Computed values

[r2SCAN meta-GGA] trigonal BaRhSbO6 (P-31c), in the BaRhBiO6 lattice: calculated band gap = 0.35 eV
[PET-OMat-S (machine-learned potential)] rhombohedral MnCr2GeS6 (R3), R3 configuration, 75% heteroatomic pairs: energy relative to the R3 order with 100% unlike pairs = -1.272 meV/atom
[HISS] orthorhombic Ta6W5Nb (Immm), under biaxial strain of -1.5% in the (001) plane (remark: doubtful): energy relative to the unstrained cell = 6.173 meV/atom
[Hartree-Fock] perovskite ScVO3, uniaxial strain ε = +0.5% along [010]: magnetic moment = 0.40 μB per atom
[r2SCAN meta-GGA] orthorhombic TaCoNiAl5 (Pmm2): bulk modulus = 151 GPa
[DFT-LDA] monoclinic Hf2Pt3SSe9 (Cm): electron effective mass = 0.59 electron masses
[revM06] stannite Cu2ZnGeS4 (I-42m): calculated band gap = 3.36 eV; vs experimental value: band gap 2.25 eV (stannite, 300 K, direct)
[WC] cubic ScFe4Ga (F-43m), ↑↑ spin arrangement: magnetic moment = 1.04 μB per atom